Simulation summary

crystal & space group & theory & remark & energy of mixing from ZrTiO4 and ZrSnO4 in the Pmma structure [meV/atom] \\
\hline
Sn3TiZr4O16 & Pmm2 & DFT (PBEsol) & doubtful: the cell and its end members may not have kept one structure & 1.937 \\